HSE06 gives Cs2LiMoCl6 (R-3m) a maximum absolute local magnetic moment on Mo (atomic-sphere integration) of 2.11 μ_B.

HSE06 gives rhombohedral Ba7Ta2Nb4O21 (R-3m) a maximum absolute local magnetic moment on Nb (atomic-sphere integration) of 0.44 μ_B.

HSE06 predicts that monoclinic Sr(O2)Br2 (C2/m) has a maximum absolute local magnetic moment on O (atomic-sphere integration) of 0.56 μ_B.

HSE06 predicts that monoclinic RbPbCoCl5 (C2/c) has a maximum absolute local magnetic moment on Co (atomic-sphere integration) of 2.61 μ_B.

HSE06 gives monoclinic CuHgMn2O6 (C2/m) a maximum absolute local magnetic moment on Mn (atomic-sphere integration) of 2.61 μ_B, a maximum absolute local magnetic moment on Cu (atomic-sphere integration) of 0.71 μ_B and a maximum absolute local magnetic moment on O (atomic-sphere integration) of 0.12 μ_B.

HSE06 predicts that monoclinic FrTiSe2 (C2/c) has a maximum absolute local magnetic moment on Ti (atomic-sphere integration) of 0.81 μ_B.

HSE06 predicts that hexagonal Ag3F4 (P63/m) has a maximum absolute local magnetic moment on Ag (atomic-sphere integration) of 0.22 μ_B and a maximum absolute local magnetic moment on F (atomic-sphere integration) of 0.12 μ_B.

HSE06 predicts that monoclinic Sr2SnIrO6 (P21/c) has a maximum absolute local magnetic moment on Ir (atomic-sphere integration) of 0.51 μ_B.

HSE06 predicts that monoclinic NaAl2Br8 (C2/m) has a maximum absolute local magnetic moment on Br (atomic-sphere integration) of 0.17 μ_B.

HSE06 predicts that monoclinic NiSc2NpO8 (C2/m) has a maximum absolute local magnetic moment on Ni (atomic-sphere integration) of 0.95 μ_B.

HSE06 predicts that monoclinic La2PdScO6 (C2/m) has a maximum absolute local magnetic moment on Pd (atomic-sphere integration) of 0.56 μ_B and a maximum absolute local magnetic moment on O (atomic-sphere integration) of 0.14 μ_B.

HSE06 gives monoclinic Rb2TaCl4F2 (C2/m) a maximum absolute local magnetic moment on Ta (atomic-sphere integration) of 0.34 μ_B.

HSE06 predicts that Ca2MnO4 (Pbam) has a maximum absolute local magnetic moment on Mn (atomic-sphere integration) of 2.71 μ_B. In the lab, Ca2MnO4 (K2NiF4 type) shows an ordered moment of 2 μB (for Mn, neutron diffraction).

HSE06 predicts that triclinic KNaCuBr4 (P-1) has a maximum absolute local magnetic moment on Cu (atomic-sphere integration) of 0.56 μ_B and a maximum absolute local magnetic moment on Br (atomic-sphere integration) of 0.11 μ_B.

HSE06 gives trigonal RaBiPtO6 (P312) a maximum absolute local magnetic moment on Pt (atomic-sphere integration) of 0.33 μ_B and a maximum absolute local magnetic moment on O (atomic-sphere integration) of 0.22 μ_B.

HSE06 predicts that monoclinic KCu2(SO4)2(OH)2 (C2/m) has a maximum absolute local magnetic moment on Cu (atomic-sphere integration) of 0.77 μ_B.

HSE06 gives CrSbO4 (I-4m2) a maximum absolute local magnetic moment on Cr (atomic-sphere integration) of 2.47 μ_B.

HSE06 gives CaCoH4 (Cmcm) a maximum absolute local magnetic moment on Co (atomic-sphere integration) of 0.92 μ_B.

HSE06 gives rhombohedral RbNaNi2Cl8 (R-3) a maximum absolute local magnetic moment on Ni (atomic-sphere integration) of 1.90 μ_B and a maximum absolute local magnetic moment on Cl (atomic-sphere integration) of 0.19 μ_B.

HSE06 predicts that Sc2V3O8 (P-1) has a maximum absolute local magnetic moment on V (atomic-sphere integration) of 1.50 μ_B.

HSE06 predicts that double perovskite NaNd2IrO6 (remark: 4f moments left out) has a maximum absolute local magnetic moment on Ir (atomic-sphere integration) of 0.91 μ_B and a maximum absolute local magnetic moment on O (atomic-sphere integration) of 0.17 μ_B.

HSE06 gives triclinic KRhHF6 (P1) a maximum absolute local magnetic moment on Rh (atomic-sphere integration) of 0.58 μ_B.

HSE06 predicts that Cu2O(AsO4) (Pnnm) has a maximum absolute local magnetic moment on Cu (atomic-sphere integration) of 0.57 μ_B.

HSE06 predicts that tetragonal LiPb2OsO6 (I4/m) has a maximum absolute local magnetic moment on Os (atomic-sphere integration) of 0.46 μ_B.